SnSi$_{7}$Ge$_{8}$ [F$\bar{4}$3m] was studied in DFT-r2SCAN, where its VRH shear modulus G equals 58.72 GPa, its Hill-averaged Young's modulus equals 141.2 GPa, its elastic stiffness constant C$_{11}$ equals 138.6 GPa, its elastic stiffness constant C$_{12}$ equals 49.49 GPa, its elastic stiffness constant C$_{44}$ equals 70.66 GPa and its Poisson's ratio (Voigt–Reuss–Hill average) equals 0.203. AlAg [R$\bar{3}$m] was studied in optB88-vdW (remark: doubtful), where its ⟨v$_{F}$⟩ equals 9.715 10⁵ m/s. The (110) face of InP (indium phosphide) (12.6 Å thin film) was studied in PBEsol+D3(BJ), where its IP equals 5.2 eV. Measurements on it find an ionisation energy of 5.69 eV ((110) face, photothreshold). Within DFT-PBE, the chalcopyrite copper gallium diselenide(110) surface [I$\bar{4}$2d] (8.0 Å thin film) is found to have an IP of 5.1 eV.